DFT results

r2SCAN+D4 run on rhombohedral GaS [R-3m, No. 166], neutral gallium vacancy, under +2.4% of biaxial strain in the (0001) plane, 52-atom cell, S-rich (remark: doubtful: it includes the strain energy of another functional's geometry) finished: formation enthalpy = 1.24 eV
DFT-PBE run on orthorhombic ordered PbZr0.5Ti0.5O3 [Pmm2, No. 25], neutral oxygen vacancy (next to 2 Zr), 30-atom cell, from the pure elements finished: formation enthalpy = 5.10 eV
DFT-r2SCAN run on Hf3Ge2 [P4/mbm], neutral N interstitial, 30-atom cell, Hf-rich (remark: doubtful) finished: formation enthalpy = -2.63 eV
DFT-PBE run on trigonal PtCuAl3 [P3m1, No. 156], neutral aluminum-on-copper antisite defect, 30-atom cell, from the pure elements finished: formation enthalpy = 1.29 eV